formula, symmetry, functional, bulk modulus B [GPa]
C2H3N, Cmc21, r²SCAN+rVV10, 12
LaZn2GaGe, Imm2, r2SCAN meta-GGA, 79
YSc6S8, Fm-3m, r2SCAN meta-GGA, 90
AgSb(PO4)2, P-3, r2SCAN meta-GGA, 40
Ba3Mn2TiO9, P63/mmc, r²SCAN+U, 150
CrO(AsO4), P21/c, r²SCAN+U+rVV10, 74
Ba3Ga2Se6, C2/c, r²SCAN+rVV10, 33
FeNiP4, P2/m, r2SCAN meta-GGA, 161
Cd2P3Cl, C2/c, r2SCAN meta-GGA, 49
PdTeS, C2/m, r2SCAN meta-GGA, 48
Mg2HfPt, F-43m, r2SCAN meta-GGA, 116
Nb5Mn4Fe, P4/mmm, r2SCAN meta-GGA, 219
LaPdAg4, F-43m, r2SCAN meta-GGA, 94
Ba2N2Se, C2/c, r²SCAN+rVV10, 45
Rb2Bi(ClO4)5, P-1, r2SCAN meta-GGA, 15
ZnSc2GeO6, R3, r2SCAN meta-GGA, 153